Simulation summary

Q: What does r2SCAN+U give for tetragonal FeBa<sub>4</sub>O<sub>5</sub> in P4/nmm?
A: The average volume per atom is 19 Å3/atom.

Q: What does r2SCAN+U give for monoclinic MnCoF<sub>4</sub> in P2?
A: The crystal density is 4.35 g/cc and the E<sub>hull</sub> (compound itself excluded from the hull) is 43 meV/atom.